Crystal	Space group	Case	Theory	Result
KNaTe	P6̄2m	-	BEEF-vdW	calculated energy gap 1.68 eV
AlCu₂Ni₂	I4/mmm	+2% isotropic strain within the (001) plane	WC	near-Fermi-level density of states (DOS, window half-width ≈ 0.2 eV) 0.474 states/eV per atom